Sc2Ge2S5, As incorporated on the S sublattice (next to 3 Sc) in a sheet, 1-in-20 replacement by DFT-PBEsol -> substitution energy 3.16 eV
trigonal Te (P3221), substitutional Cl dopant, 1-in-27 replacement by PBEsol+D3(BJ) (remark: doubtful: it includes the strain energy of another functional's geometry) -> substitution energy -0.35 eV
Hf2Mo2CN (Cmmm), S incorporated on the N sublattice, 1-in-4 replacement by PET-OMat-S (machine-learned potential) -> substitution energy 2.33 eV
InGa2P2As (P3m1), S incorporated on the P sublattice (next to 4 Ga), 1-in-8 replacement by LAK (remark: doubtful: it includes the strain energy of another functional's geometry) -> substitution energy 0.50 eV
TiHfCN (I-4m2), Mo substituting for Ti, 1 in 8 by r2SCAN+rVV10 (remark: doubtful: it includes the strain energy of another functional's geometry) -> substitution energy 2.48 eV
FeSi-type ReSi, Mn incorporated on the Re sublattice, 1-in-16 replacement by DFT-PBEsol -> substitution energy -0.33 eV
Al4Sb2AsP (P-42m), Mg incorporated on the Al sublattice, 1-in-16 replacement by DFT (LDA) (remark: doubtful: it includes the strain energy of another functional's geometry) -> substitution energy 0.37 eV
InAlPAs (Pmm2), Se incorporated on the P sublattice, 1-in-8 replacement by DFT-PBE (remark: doubtful: it includes the strain energy of another functional's geometry) -> substitution energy 0.56 eV
Si2CGe (Pmm2), B incorporated on the Si sublattice (next to 2 Ge and 2 Si), 1-in-16 replacement by DFT-PBEsol -> substitution energy -0.72 eV
MgZnO2 (R-3m), Cl substituting for O, 1 in 14 by LAK (remark: doubtful: it includes the strain energy of another functional's geometry) -> substitution energy 5.68 eV
PbSiC2 (P-4m2), In incorporated on the Si sublattice, 1-in-8 replacement by LAK (remark: doubtful: it includes the strain energy of another functional's geometry) -> substitution energy 1.89 eV
Ru4GeSi3 (R3), Ga substituting for Ge, 1 in 4 by DFT-PBEsol -> substitution energy -0.01 eV
ordered W0.75Mo0.25O3 (Pmm2), Ta incorporated on the W sublattice (site 2 of 2), 1-in-6 replacement by rVV10 (remark: doubtful: it includes the strain energy of another functional's geometry) -> substitution energy -0.81 eV
ordered Ge0.375Si0.625 (P1), Al incorporated on the Ge sublattice (site 1 of 3), 1-in-12 replacement by PW91 (remark: doubtful: it includes the strain energy of another functional's geometry) -> substitution energy 0.57 eV
cinnabar-type HgTe, Li incorporated on the Hg sublattice, 1-in-12 replacement by PBE+D4 (remark: doubtful: it includes the strain energy of another functional's geometry) -> substitution energy -0.98 eV
HgBa2CuO4 (P4/mmm), Ag incorporated on the Hg sublattice, 1-in-4 replacement by DFT (r2SCAN) (remark: doubtful: it includes the strain energy of another functional's geometry) -> substitution energy 0.43 eV
Ta2O5 (Pbam), W incorporated on the Ta sublattice, 1-in-8 replacement by DFT-PBEsol -> substitution energy 3.40 eV
RbNaH2O2 (Pm), Ag substituting for Na, 1 in 6 by PET-OMat-S+D3(BJ) (machine-learned potential) -> substitution energy 2.01 eV
Nb2CP (P63/mmc), Sc substituting for Nb, 1 in 16 by DFT (r2SCAN) -> substitution energy -0.92 eV
Mg2ZnO3 (P-3m1), Sb incorporated on the Zn sublattice, 1-in-6 replacement by DFT-PBEsol -> substitution energy 3.25 eV
cuprite (Cu2O), H incorporated on the O sublattice, 1-in-8 replacement by DFT-PBE (remark: doubtful) -> substitution energy 2.82 eV
Sc2MnSe4 (I41/amd), Cr incorporated on the Mn sublattice, 1-in-4 replacement by DFT (LDA) (remark: doubtful: it includes the strain energy of another functional's geometry) -> substitution energy 0.66 eV
ordered Zr0.5Ti0.5O2 (Pmc21), Cl incorporated on the O sublattice (next to 1 Ti and 2 Zr), 1-in-16 replacement by DFT (r2SCAN) -> substitution energy 3.18 eV
Pb2CuTeO6 (I4/m), N incorporated on the O sublattice (1-fold site), 1-in-30 replacement by DFT (r2SCAN) -> substitution energy 4.70 eV
TiAl2 (I41/amd), Nb substituting for Ti, 1 in 8 by PET-MAD-S 1.6 (machine-learned potential) -> substitution energy 0.21 eV
HfSn2GeO8 (Immm), In substituting for Sn, 1 in 4 by PET-OMat-S (machine-learned potential) -> substitution energy 2.12 eV
Mo3ReS8 (Pmm2), Bi substituting for Mo (site 1 of 3), 1 in 6 by DFT-PBEsol (remark: doubtful: it includes the strain energy of another functional's geometry) -> substitution energy 6.19 eV
Mg2Hf3O8 (P63mc), Cu incorporated on the Mg sublattice (4-fold site), 1-in-4 replacement by DFT-PBEsol -> substitution energy 5.40 eV
Pt3SSe5 (P3m1), Cr incorporated on the Pt sublattice (site 2 of 3), 1-in-12 replacement by MACE-MPA-0 (machine-learned potential) (remark: doubtful: it includes the strain energy of another functional's geometry) -> substitution energy -0.15 eV
In3NP2 (Pm), O incorporated on the N sublattice (site 2 of 2), 1-in-4 replacement by DFT-PBEsol -> substitution energy -2.36 eV
Si7C (P-43m), P incorporated on the Si sublattice (next to 1 C), 1-in-28 replacement by DFT-PBEsol -> substitution energy 0.14 eV
WMo3S6Se2 (Cm), Ta incorporated on the Mo sublattice (site 3 of 3), 1-in-6 replacement by PET-OMAD-S+D3(BJ) (machine-learned potential) -> substitution energy -0.56 eV